First-principles data

We ran r2SCAN ΔSCF on r2SCAN+rVV10 geometries on a surface Al atom (bonded to 5 O; 1.4 Å below the adsorbate-free surface's top heavy atom) beside the adsorbed product of the step O-H* + MoF6 → O-MoF5* + HF on surface-hydroxylated (0001) α-Al2O3 (areal density of bridging OH = 15.3 nm⁻²) (θ = 0.73 nm⁻²) (remark: its lab check passed, but had no case like this; its calibration, in a metal, may not carry over; the product may have lower forms) and found that its Al 2p3/2 binding energy (referenced to the vacuum level of the adsorbate-free surface, calibrated to one measured line) is 78.09 eV.